| Crystal | Space group | Functional | Calculated smallest direct gap [eV] |
|---|---|---|---|
| B5P3AsSb | R3m, No. 160 | r²SCAN+rVV10 | 1.891 |